Calculated properties

Si3Ge (P-4m2) doped with vanadium to 7.5×10²⁰ cm⁻³ (6.25% of the germanium sites), ordered alloy, periodic array of neutral dopants, at the undoped r2SCAN lattice, no spin-orbit coupling by r2SCAN (remark: not checked against measurements) → theoretical VBM-referenced mean energy of the in-gap impurity band (IB) for majority spin 0.26 eV, theoretical energy of the in-gap impurity band bottom in the majority-spin channel with respect to the valence band edge 0.08 eV, theoretical in-gap IB maximum, E_max − E_v (majority spin) 0.37 eV, occupation of the spin-up (majority) impurity band in the bandgap 2 %, V character of the majority-spin in-gap impurity band 81 %, contribution from the neighbours of V to the impurity band in the band gap (majority spin) 2 %
rs-ZnO with 8.33 cation% Na and 8.33 cation% In, stress-free, one quasi-random Zn40Na4In4O48 cell by r2SCAN (remark: the same calculation in r2SCAN+rVV10 missed its lab check) → ΔE relative to wurtzite 95.9 meV per formula unit
amorphous Al2O3 film on amorphous InGaZnO4, Ga atom (bonded to 4 O at 1.82 to 1.92 Å; 2.3 Å from the defect's centre; 1.2 Å into the amorphous InGaZnO4 from the interface) at an O vacancy with added H and F (charge +2; 0.6 Å into the amorphous InGaZnO4 from the interface) in a stack by PBEsol ΔSCF on HSE06 geometries (remark: atoms' shifts narrowly missed their lab check; one small model of the interface; includes a wider rearrangement of the stack; an unsure alignment) → defect-induced shift in the Ga 2p binding energy of the same atom 0.49 eV, initial-state component of the Ga 2p CLS vs. the same atom in the defect-free cell 0.54 eV, final-state contribution to the Ga 2p core-level shift relative to the same atom without the defect -0.05 eV
sphalerite-type CdTe, V_Te center, net spin 1 μB at charge +1 and 0 μB at charge 0 by HISS (remark: one charge is never the lowest (negative U); such values missed their lab check) → vertical defect-to-conduction-band transition energy, initial charge 0 1.75 eV, vertical emission energy for radiative capture of a hole by the defect in charge state 0 0.10 eV
alpha-Al2O3 in R-3c, As on Al's site, net spin 1 μB at charge +1 and 0 μB at charge 0 by r2SCAN (remark: one charge is never the lowest (negative U); such barriers missed their lab check, and real ones can be far lower) → classical barrier for electron capture at charge state +1 (configuration-coordinate diagram) 1.31 eV, nonradiative electron capture barrier in the Marcus approximation, charge state +1 before capture 1.65 eV, classical hole capture barrier at charge 0 from the configuration coordinate diagram 0.45 eV, activation barrier for capture of a hole at charge 0, Marcus model 0.27 eV
body-centered cubic W, V_W-Mn_W complex, in the lowest form on its migration path by r2SCAN → local magnetic moment on the solute atom 3.2 Bohr magnetons, defect-induced magnetic moment change ΔM 2.8 Bohr magnetons
Co in #194, free-standing (0001) slab, 0.79 nm thick,, 4 atomic layers, with 9.6 Cl atoms/nm² adsorbed in an ordered layer on the top face, 300 K, current along [11-20] by r2SCAN on rescaled PBEsol geometries (remark: not checked against measurements; a lower magnetic state may have been missed; the adsorbed atoms are so close that they probably repel and overlap) → ballistic conductance per width G/W at -0.2 eV relative to the Fermi level 8.71 G₀/nm, ballistic conductance per width G/W at -0.1 eV relative to the Fermi level 8.73 G₀/nm, ballistic conductance per width G/W at +0.1 eV relative to the Fermi level 8.10 G₀/nm, ballistic conductance per width G/W at +0.2 eV relative to the Fermi level 9.20 G₀/nm
amorphous multicomponent oxide with In, Ga and Zn cations in a mole ratio of 2:3:1, Ga atom (bonded to 4 O at 1.85 to 1.93 Å), defect-free, quenched sample 3 by LAK on r2SCAN geometries (remark: such values missed their lab check; a learned potential made the glass) → ⁷¹Ga quadrupole coupling C_Q (eQV_zz/h) 23.7 MHz